{"compound": "gaseous Ga(EtCp)", "method": "PBE0-D3(BJ)", "molecular dipole [D]": 0.36, "E(HOMO) [eV]": -6.62, "calculated ε_LUMO − ε_HOMO [eV]": 6.30, "zero-point vibrational correction [kJ mol⁻¹]": 366.7, "standard-state entropy at 298 K [J/(mol K)]": 377, "harmonic frequency of the mode with the highest IR intensity [cm⁻¹]": 805}
{"compound": "an isolated pair of neutral Sc and La atoms", "system": "lowest electronic state found, spin-unrestricted", "method": "scalar-relativistic CCSD(T)", "remark": "unlike r2SCAN's", "difference between the numbers of majority- and minority-spin electrons at 0.45 Å": 2, "difference between the numbers of majority- and minority-spin electrons at 1.8 Å": 0.00, "difference between the numbers of majority- and minority-spin electrons at 2.4 Å": 0.00}
{"compound": "isolated system of one neutral nickel atom and one neutral tantalum atom", "system": "lowest electronic state found, head-on collision, by centre-of-mass energy", "method": "scalar-relativistic Hartree-Fock", "remark": "not checked against measurements", "r_min at 300 eV [Å]": 0.849, "r_min at 1000 eV [Å]": 0.644, "r_min at 3000 eV [Å]": 0.4691}
{"compound": "ScRuSi", "space_group": "Pnma", "method": "LAK", "remark": "not checked against measurements", "ballistic conductance per unit area across the (111) plane [×10¹⁵ S/m²]": 0.601, "average Sharvin conductance per unit area over all plane orientations [×10¹⁵ S/m²]": 0.549}
{"compound": "single Cu adatom on the Ta(110) surface whose outermost layer is one-quarter Ge", "method": "r2SCAN+rVV10", "remark": "a lower site may have been missed; the clean slab's structure differs between functionals; the added element's arrangement is assumed", "energy change on exchange with a surface atom [eV]": -0.073}
{"compound": "anatase-type TiO2–SnO2 superlattice with (001) stacking", "system": "2 and 2 cation planes in turn, stress-free, space group Pmma, the ideal anatase cell's axes a ≤ b, single domain at 0 K and fixed strain", "method": "r2SCAN+rVV10 with PBEsol's Born charges and ε∞", "remark": "this method missed its lab check", "avg. static dielectric constant κ": 50.7, "static εr normal to the layers": 13.6, "static k-value in the a direction": 64.8, "static permittivity εb": 73.8, "static permittivity εc": 13.6}
{"compound": "interstitial As at the Σ5 (210)[001] symmetric tilt grain boundary in diamond-cubic Si", "system": "most stable site, charge 0, one solute atom per 0.99 nm²", "method": "r²SCAN", "shortest As-Si distance from the solute [Å]": 2.28, "Bader charge of the As solute [e]": -0.96, "magnetic moment of the As solute (Hirshfeld) [μ_B]": 0.39, "As solute Voronoi volume [Å^3]": 21.8}
{"compound": "one Ni atom on free-standing graphene with a divacancy rebuilt as three pentagons and three heptagons", "method": "r2SCAN+rVV10", "remark": "not checked against measurements", "energy barrier for passing through the monolayer from the landing site [eV]": 2.10}
{"compound": "clean NiSi(010) with adsorbed H2O, face indexed in Pnma with b the shortest axis", "system": "coverage 0.89 per nm², intact", "method": "r2SCAN+rVV10", "remark": "the thin slab distorts; the surface is metastable, as it has a lower form", "Bader net charge on the adsorbed molecule or its fragments [e]": -0.12, "adsorbate-induced work-function shift, Δφ [eV]": -0.44}
{"compound": "the reaction Ni(Cp)* → Ni(cyclo[CCHCHCHCH])* + H* on Al/Ni-terminated NiAl(110) precovered with 1.8 Ni(Cp) per nm²", "system": "1.64 nm² cell", "method": "optB88-vdW//rev-vdW-DF2", "remark": "this method puts whole depositions too far uphill", "reaction energy with each species adsorbed separately [eV]": 0.93}
{"compound": "fluorinated monoclinic HfO2(-111), with 18.3 F per nm²", "system": "C atom (bonded to H, N and C; one of 2 alike) of intact adsorbed pyridine, coverage 0.76 per nm²", "method": "HSE06 ΔSCF on r2SCAN+rVV10 geometries", "remark": "not checked against measurements; the surface is metastable, as it has a lower form; a bond of the surface opens", "core-level C 1s binding-energy shift (relative to C bonded to H, N and C in gaseous pyridine) [eV]": 0.86}
{"compound": "CH4* → CH3* + H* on the Si-terminated (10-11) surface of hexagonal MoSi2", "method": "harmonic transition-state theory on r2SCAN+rVV10//rev-vdW-DF2", "remark": "the same calculation in rev-vdW-DF2 missed its lab check on barriers", "200 °C forward rate constant, log10(k/s⁻¹)": -4.4, "300 °C forward rate constant, log10(k/s⁻¹)": -1.9, "400 °C forward rate constant, log10(k/s⁻¹)": -0.2, "base-10 logarithm of the per-site reverse rate constant in s⁻¹ at 300 °C and unit coverages": -4.3, "log10 of the reactive sticking coefficient at 300 °C": -13.2}
{"compound": "amorphous SiO2 surface bearing 4.1 OH per square nanometre", "system": "etch step (*O)3SiF + HCl(g) → (*O)2SiClF + *OH (HCl breaking the Si-O back bond), at a site where one Si atom starts bonded to F at 1.59, O at 1.60, O at 1.63, O at 1.63 Å, 1.45 nm² cell", "method": "r2SCAN+rVV10", "remark": "one patch of a glass that a learned potential made; one site of one small amorphous model; the reference surface relaxed to a lower form; the surface is metastable, as it has a lower form", "length of the newly formed Si-Cl bond in the product [Å]": 2.04, "length of the newly formed O-H bond in the product [Å]": 0.96}
{"compound": "O at the Σ3 (112)[1-10] symmetric tilt grain boundary (coherent twin) in bcc Mo", "system": "1.37 solute atoms per nm²", "method": "RPBE", "remark": "the same calculation in r2SCAN missed its lab check", "minimum segregation energy over all sites, relative to the most stable bulk Mo site (negative if bound) [eV]": -1.38}
{"compound": "the reaction W(CO)6* → W(CO)5* + CO* on Si-terminated tetragonal WSi2(112)", "method": "r2SCAN+rVV10//rev-vdW-DF2", "remark": "the same calculation in rev-vdW-DF2 missed its lab check; the barrier may be far too high, as the path may not begin at the reactant's lowest pose", "transition-state energy relative to the adsorbed reactant [eV]": 0.18, "energy of the activated complex relative to the reactant in the gas phase [eV]": -0.75}
{"compound": "β-Ga2O3", "space_group": "C2/m", "system": "W on Ga's site, octahedral Ga site, charge +3, no free-carrier scattering, 1e20 defects/cm³", "method": "r2SCAN + T-matrix and Boltzmann transport", "remark": "this method missed its lab check on dopants that give free carriers; the defect's scattering is probably a little low; the change in the bonds probably reaches beyond the atoms calculated; the longest shear waves are probably too slow", "⟨τph-def⁻¹⟩ at 1 THz (IFC perturbation only) [ns⁻¹]": 15}
{"compound": "[1-210]-tilt (30-32) symmetric grain boundary in hexagonal close-packed ruthenium", "method": "RPBE", "remark": "not checked against measurements", "ideal work of separation [J m-2]": 4.18}
{"compound": "second transition state in the aqueous cleavage of the Si-Si bond of SiH(SiH3)2-SiH3 (a cluster model of silicon) by HF2⁻", "system": "3 further explicit waters, etchant at 1 mol/L, associative path; at this point: Si-Si breaks and H transfer", "method": "ωB97M-V/SMD//B3LYP-D4", "Wiberg bond index of the Si–Si bond to the leaving group": 0.12, "central Si atomic charge (IAO) [e]": 0.65, "intrinsic atomic orbital (IAO) charge of the departing silicon [e]": -0.08}
{"compound": "Th segregated at the Σ9 (114)[1-10] symmetric tilt grain boundary in fcc Ir", "system": "substituting on the most open Ir site, one solute atom per 1.25 nm²", "method": "r²SCAN", "remark": "this method missed its lab check", "segregation energy ΔE_seg from a bulk Ir substitutional site (negative if bound) [eV]": -3.50}
{"compound": "bare monoclinic-phase ZrO2 (-111) substrate", "system": "surface Zr atom (bonded to 6 O, and to F of the adsorbate; 1.6 Å below the adsorbate-free surface's top heavy atom; one of 2 alike) beside reacted ClF3 (split into ClF (on O and Zr) and 2 × F (on Zr)), coverage 0.75 per nm²", "method": "HSE06 ΔSCF on r2SCAN+rVV10 geometries", "remark": "its lab check passed, but had no case like this; other products may be lower; less sure for a transition metal in a compound", "Zr 3d5/2 BE shift from the substrate signal [eV]": 0.08}
{"compound": "aqueous half-reaction [Cu(NH3)4(H2O)2]²⁺ + e⁻ ⇌ [Cu(NH3)4]⁺ + 2 H2O", "method": "LC-ωPBE-D3(BJ)/SMD//B3LYP-D4 with no outer waters and a literature proton hydration energy", "remark": "the same calculation in ωB97M-V/SMD missed its lab check; the method's mean absolute error on like measurements is 0.44 V", "standard electrode potential relative to the standard hydrogen electrode (SHE) [V]": 0.14}
{"compound": "reaction Al(hfac)(CH3)2* → Al(hfac)(CH3)* + CH3* on Rh(111)", "system": "hfac: hexafluoroacetylacetonate", "method": "rev-vdW-DF2", "remark": "this method missed its lab check; a bond is so stretched that an adsorbate may be little more than its pieces; the barrier may be far too high, as the path may not begin at the reactant's lowest pose; the path may not begin at the reactant's pose", "transition-state energy relative to the adsorbed reactant [eV]": 0.36}
{"compound": "7 at.% F-doped silica glass (SiOF) modeled as Si36F8O68", "system": "one He atom, at one cell's lowest site, centred 3.17 Å from the nearest atom of the undisturbed glass, closest contact He to O 3.18 Å, at rest", "method": "r2SCAN+rVV10", "remark": "the glass is a bond-switching model", "Bader atomic charge Q(He) [e]": -0.01, "maximum atomic displacement of the glass [Å]": 0.01, "host strain energy [eV]": 0.00}
{"compound": "bare Pt(111)", "system": "reaction [C2H5O]* + Ru(tmm)(CO)3 → [C2H5O]Ru(tmm)(CO)2* + CO (Ru(tmm)(CO)3 = tricarbonyl(trimethylenemethane)ruthenium) at a full inhibitor layer of ethanol (bound by EtOH → C2H5O* + ½ H2; 4.2 per nm²), less one molecule per cell,, 1.67 nm² cell", "method": "rev-vdW-DF2//r2SCAN+rVV10", "remark": "not checked against measurements", "ΔE‡ relative to the separated reactants [eV]": 1.24, "activation barrier from the adsorbed state [eV]": 1.80, "final-state energy with products adsorbed, relative to reactants at infinite separation [eV]": 0.84, "reaction energy between isolated reactants and isolated products [eV]": 0.99}
{"compound": "gas-phase reaction TiCpI3 → TiCpI2 + I", "method": "ωB97M-V//PBE0-D3(BJ)", "remark": "unsure, as CCSD(T) disagrees", "BDE at 298 K [kJ mol⁻¹]": 173.4, "reaction Gibbs energy, ΔrG, at T = 298 K and p = 1 bar [kJ mol⁻¹]": 124, "reaction Gibbs energy, ΔrG, at T = 500 K and p = 1 bar [kJ mol⁻¹]": 90, "reaction Gibbs energy, ΔrG, at T = 700 K and p = 1 bar [kJ mol⁻¹]": 56}
{"compound": "(110) silicon with a SiO2 overlayer", "system": "Si dangling bond (backed by three Si, a centre of the Pb family) near the interface, 0.8 Å into the Si from interface 2, total charge 0, reaction: Si• + H2 → Si-H + H", "method": "r2SCAN+rVV10", "remark": "one path at one site in one model; the released atom ends up bonded, not free; the same calculation in HSE06 missed its lab check", "initial-state energy, EIS, with the lone neutral dangling bond and H2 in the gas phase as the energy zero [eV]": 0.05, "ETS relative to neutral DB + H2(g) [eV]": 1.05, "EFS − E(DB⁰) − E(H2, gas) [eV]": 0.74, "ΔE(∞), reactants and products each at infinite separation [eV]": 1.31}
{"compound": "NH2* + O* → NH* + OH* on TiN(100) (N/Ti termination)", "method": "rev-vdW-DF2", "remark": "not checked against measurements", "reaction energy with each species adsorbed separately [eV]": 0.64}
{"compound": "rutile modification of TiO2", "system": "(101) film strained 50% of the way to the lattice of IrO2, space group P21/c, the ideal rutile cell's axes", "method": "GGA-PBEsol", "remark": "the same calculation in PBEsol on the r2SCAN+rVV10 structure missed its lab check", "a-axis high-frequency permittivity ε∞": 7.46, "ε^∞_bb": 7.33, "optical dielectric constant along the c axis": 8.83}
{"compound": "a-SiC:H (42 at.% H, Si40C44H60)", "system": "reaction Si-H + H2 → Si-H + H2 of one molecule with one Si-H bond, at one 1.47 Å bond picked for a low transition state, with the attacked Si bonded to 1 H and 3 C, and the leaving H to 1 Si", "method": "PBE0-D3(BJ) on r2SCAN+rVV10 geometries", "remark": "barely checked against measurements; the glass is a bond-switching model; other bonds change too; probably about 0.2 eV too low, to judge by coupled cluster on molecules", "energy of the transition state with respect to the separated reactants (free molecule and glass) [eV]": 2.32, "barrier height from the molecule's lowest-energy configuration adjacent to the bond [eV]": 2.36}
{"compound": "scandium- and tantalum-codoped Hf0.5Zr0.5O2, space group Pbcn (No. 60), cation-site fractions 12.5% Sc and 12.5% Ta", "system": "stress-free, one quasi-random Hf12Zr12Sc4Ta4O64 cell", "method": "HSE06 on r2SCAN+rVV10 geometries", "remark": "not checked against measurements", "energy relative to the polar orthorhombic Pca2_1 phase [meV per formula unit]": -17.3}
{"compound": "interstitial O at the coincidence interface of NiAl(110) with bcc Ta(110)", "system": "most stable site, one solute atom per 0.70 nm², matched at 2:3 surface cells, rotated by 0°, Ta strained by 0.1% and 0.1%", "method": "r²SCAN", "remark": "an idealized interface, with no sites tried inside the Ta", "shortest O-Ta distance from the solute [Å]": 2.07, "O solute Voronoi volume [Å^3]": 10.8}
{"compound": "normal spinel MgAl2O4", "system": "magnesium-site cobalt", "method": "r²SCAN", "nearest-neighbour distance dNN of Co (neighbour: O), charge +1 [Å]": 1.87, "Δr(Co) from the lattice site, q = +1 [Å]": 0.00, "nearest-neighbour distance dNN of Co (neighbour: O), charge 0 [Å]": 1.95, "Δr(Co) from the lattice site, q = 0 [Å]": 0.00, "nearest-neighbour distance dNN of Co (neighbour: O), charge -1 [Å]": 1.90, "Δr(Co) from the lattice site, q = -1 [Å]": 0.18}